We ran rVV10 on C2INO (P-1) (at 8 GPa) (remark: without LO-TO splitting) and found that its highest-frequency Γ mode without LO–TO splitting is 2178 cm⁻¹.
When zinc-blende Si0.5Ge0.5 (F-43m) (uniaxial strain ∥ [001]: +3.6%, transverse dimensions constant) is calculated with MS2, the computed direct gap Eg,dir is 2.037 eV.
When Rb2HfBr4I2 (C2/m) (-1.2% uniaxial strain along [010]) is calculated with DFT-r2SCAN, the static dielectric constant ε0 is 7.1.
We ran rVV10 on PdGeSe4 (P2/m) (remark: without LO-TO splitting) and found that its highest-frequency Γ mode without LO–TO splitting is 232 cm⁻¹.
When MgZnO2 (P3m1) is calculated with WC (remark: doubtful: it includes the strain energy of another functional's geometry), the enthalpy of formation is -2.07 eV/atom.
We ran MS0 on TaScB4 (Immm) and found that its electronic density of states near the Fermi level (within about 0.2 eV) is 0.127 states/eV per atom.
We ran DFT-r2SCAN on AlLa2CaO (P4/mmm) and found that its product of resistivity and electron mean free path along the c direction is 30.93 10⁻¹⁶ Ω m².
When Ni3SnN (Pm-3m) (-1.5% biaxial strain in the (111) plane) is calculated with DFT-HSE06, the atomic volume is 11.4 Å3/atom.
We ran DFT-PBEsol on Mg6HgSe3Te4 (R3m) and found that its atomic volume is 30.4 Å3/atom.
We ran HISS on PtZrS4 (Cm) (remark: doubtful) and found that its computed band gap is 0.52 eV.
When ScTiCu4GeAl (P4/mmm) is calculated with DFT-PBEsol, the C33 is 154.1 GPa, the C44 is 80.71 GPa, the ν (Hill average) is 0.340, the longitudinal sound velocity vl (polycrystalline) is 5.389 km/s, the transverse elastic wave velocity in the polycrystal is 2.656 km/s and the ΘD (elastic) is 370.9 K.
We ran DFT-r2SCAN on RbK3Cl4F4 (Amm2) and found that its highest Γ-point phonon frequency of the simulation cell is 435.1 cm⁻¹ and its mixing energy relative to RbClF and KClF in the I4/mmm structure is 4.955 meV/atom.